Ru3Ni2 [P4/mmm] was studied in GGA-PBE, where its mean atomic volume equals 13 A^3/atom.
D022 MoAl3 was studied in EAM (force field) (remark: doubtful: it relaxed to a cell whose proportions differ from the given one's by over 8%), where its modulus of rigidity (Hill average) equals 20.03 GPa, its VRH Young's modulus equals 53.50 GPa, its C11 equals 75.53 GPa, its C12 equals 47.48 GPa, its C13 equals 44.50 GPa and its C33 equals 66.28 GPa.
ordered Si0.5Ge0.5 [P-6m2] (-0.5% (10-10) biaxial strain) was studied in Tersoff (force field), where its lowest optical-branch frequency at the BZ center (negative for an imaginary mode) equals 124.6 1/cm.
Within optB86b-vdW, rock-salt titanium nitride [Fm-3m] (-1.5% (001) biaxial strain) is found to have an electronic DOS in a window of about ±0.2 eV centered on the Fermi energy of 0.406 states/eV per atom, a mean magnitude of the group velocity on the Fermi surface of 7.219 10⁵ m/s, a ΔE vs. the undeformed cell of 10.53 meV/atom and a mean biaxial stress (tension positive) of -11.63 GPa.